ordered Pd2Ge0.5Si0.5 [No. 123]
functional: MACE-MPA-0 (machine-learned potential)
C44: 41.38 GPa
polycrystalline Poisson's ratio ν (Hill average): 0.371
longitudinal sound velocity v_l (polycrystalline): 4.474 km s⁻¹
polycrystalline transverse sound velocity: 2.029 km s⁻¹
θ_D from elastic constants: 268.6 K

A15 V3Sn
functional: HSE06
near-Fermi-level density of states (DOS, window half-width ≈ 0.4 eV): 0.871 states/eV per atom

IrRhAl2 [No. 67]
functional: r²SCAN+D3(BJ)
near-Fermi-level density of states (DOS, window half-width ≈ 0.2 eV): 0.459 states/eV per atom

Pd3IrGeSi3 [No. 146]
functional: PBEsol
near-Fermi-level density of states (DOS, window half-width ≈ 0.2 eV): 0.355 states/eV per atom